First-principles data

Crystal; Space group; Case; lab value; Theory; Remark; Result
FeZr24W7N48 (iron zirconium tungsten nitride); #8; -; -; r²SCAN; -; "shear elastic modulus 81 GPa; elastic modulus 213 GPa"
Li5InSe4; Pmmn; -; -; r2SCAN+rVV10; -; "ionisation energy of a hydrogen-like donor 74.0 meV; effective donor Bohr radius aD 11.7 Å; static relative permittivity εr screening a point charge 8.5"
DyCoSi (dysprosium cobalt silicide); #62; -; -; r²SCAN; -; "volumetric mass density 8.37 g cm⁻³; E_hull (compound itself excluded from the hull) 42 meV per atom; DOS at the Fermi level 0.65 per eV per atom"
intermetallic Cu3In; #59; (0 1 0) facet; -; r²SCAN; -; WF 4.36 eV
Cu2HgSiSe3S; #31; -; -; r2SCAN+rVV10; -; mean atomic volume 21.3 Å^3/atom
Sr2NiNbO6; I4/m; -; -; r²SCAN; the magnetic order is undecided; "largest atomic magnetic moment 0.94 μ_B; magnetization 0.10 T; abs(P(EF)) 100 %; lowest energy among non-FM spin configurations, referenced to FM 0.0 meV per magnetic atom"
Sr4IrO6; R-3c; -; -; r2SCAN (on a learned potential's structures, which DFT didn't relax again where its forces were small, with any size correction from that potential's own relaxations); here with no correction for the supercell's size; migration energy for vacancy-mediated O diffusion along the most favorable pathway 1.14 eV
CaSnTeO6; #149; -; -; r2SCAN+rVV10; -; magnetization M 0.00 μB/atom
KCu2VS4 (potassium copper vanadium sulfide); #40; -; -; r²SCAN; -; "shear elastic modulus 12 GPa; elastic modulus 32 GPa"
Mg4Rh5In; R-3m; -; -; r²SCAN; -; "volumetric mass density 7.99 g cm⁻³; E_hull (compound itself excluded from the hull) 1 meV per atom; cohesive energy (E_coh) 4.16 eV/atom; DOS at the Fermi level 0.43 per eV per atom"
orthorhombic CaTiO3; #62; -; density 4.1 g/cm³ (orthorhombic); r²SCAN; -; "volumetric mass density 4.05 g cm⁻³; E_hull (compound itself excluded from the hull) -32 meV per atom; cohesive energy (E_coh) 6.51 eV/atom"
Pd8HfO(Se2O5)6(Se2O6)(SeO3); #1; -; -; r2SCAN+rVV10; -; "volumetric mass density 5.32 g cm⁻³; E_hull (compound itself excluded from the hull) 41 meV per atom; cohesive energy (E_coh) 3.91 eV/atom"
Zn3WN4; Pmm2; -; -; HSE; -; formation enthalpy -0.12 eV/atom
Ba6CeO8 (barium cerium oxide); #225; -; -; r2SCAN+rVV10; -; "volumetric mass density 5.65 g cm⁻³; E_hull (compound itself excluded from the hull) 33 meV per atom; cohesive energy (E_coh) 5.72 eV/atom"
Sc2Pd5Ge3 (scandium palladium germanide); #36; (1 5 0) facet; -; r²SCAN; -; γ_surf 1.34 J/m^2
Rb6SBr4; #167; -; -; r2SCAN+rVV10; -; magnetization M 0.00 μB/atom